{"formula": "Ti at the Σ17 (530)[001] symmetric tilt grain boundary in bcc Mo", "case": "most stable site, one solute atom per 0.87 nm²", "xc": "r2SCAN", "nearest Mo neighbor distance of the Ti solute [angstrom]": 2.68, "Bader charge on the Ti solute atom [e]": 1.22, "Ti solute Voronoi volume [Å³]": 16.4}